We ran r²SCAN+rVV10 with HSE06 band edges on substitutional O on the S site in r-BS and found that its zero phonon line (hole capture at charge -1) is 2.32 eV, its relaxation energy (hole capture at charge -1) is 0.61 eV, its mean phonon energy (hole capture at charge -1) is 47 meV, its lower bound on the Huang Rhys factor (hole capture at charge -1) is 13.0, its classical barrier to nonradiative capture (hole capture at charge -1) is 1.19 eV and its emission peak if radiative (hole capture at charge -1) is 1.71 eV. We ran r2SCAN on the neutral Sr vacancy in rock-salt SrO (space group Fm-3m, cubic) (Sr-rich growth conditions) and found that its unrelaxed formation energy is 9.11 eV and its change of net moment is 2 μB. When As and Cu on each other's sites in Cu3AsS4 (space group Pmn21) (charge: 0) is calculated with r2SCAN, the energy to exchange two nearby atoms is 1.97 eV. We ran r²SCAN with HSE06 band edges on the B vacancy in Al3BC3 (space group P6_3cm, hexagonal) (4b position, fractional coordinates 1/3, 2/3, 0.26) (remark: further charges may be stable) and found that its unpaired electrons (charge +3) is 0.00, its unpaired electrons (charge +2) is 1, its unpaired electrons (charge 0) is 1, its unpaired electrons (charge -1) is 0.00, its unpaired electrons (charge -2) is 1 and its unpaired electrons (charge -3) is 0.00.